We ran r2SCAN+rVV10 on Cm4BCl5 (space group C2/m) and found that its formation energy per atom is -1.84 eV per atom.

We ran r2SCAN+rVV10 on Tl₂RbCs₃Br₆ (space group C2/m, monoclinic) and found that its formation energy per atom is -1.64 eV per atom.

When Ta₂CSb₂ (space group R3̄m, rhombohedral) is calculated with r2SCAN+rVV10, the formation energy per atom is -0.34 eV per atom.

We ran r²SCAN on RbTl(BH4)2 (space group R-3m) and found that its formation energy per atom is -0.27 eV per atom.

When SnGaPd₆ (space group P4/mmm, tetragonal) is calculated with r²SCAN, the formation energy per atom is -0.47 eV per atom.

When CmVS3 (space group Pnma) is calculated with r²SCAN, the formation energy per atom is -1.73 eV per atom.

We ran r2SCAN+rVV10 on AlGa₂BiSe₆ (space group C2/c, monoclinic) and found that its formation energy per atom is -0.64 eV per atom.

We ran r2SCAN+rVV10 on CdSnSbP (space group I212121) and found that its formation energy per atom is -0.06 eV per atom.

We ran r²SCAN on ziesite (V₂Cu₂O₇) and found that its formation energy per atom is -1.89 eV per atom.

When Re₃CsO₆F₁₀ (space group P1̄, triclinic) is calculated with r²SCAN, the formation energy per atom is -2.29 eV per atom.

We ran r2SCAN+rVV10 on C₂H₈AuBrN₄S₂ (space group C2/c, monoclinic) and found that its formation energy per atom is -0.29 eV per atom.

We ran r²SCAN on GaMn₃Hf₂ (space group R3̄m, rhombohedral) and found that its formation energy per atom is -0.28 eV per atom.

We ran r²SCAN on Al₂Ni₄TiHf (space group P4/mmm, tetragonal) and found that its formation energy per atom is -0.63 eV per atom.

We ran r²SCAN on VRh3 (space group Pmmn) and found that its formation energy per atom is -0.38 eV per atom.

When RhAuSn4 (space group Pbam) is calculated with r²SCAN, the formation energy per atom is -0.16 eV per atom.

When ZnRuCoTa (space group F4̄3m, cubic) is calculated with r²SCAN, the formation energy per atom is -0.29 eV per atom.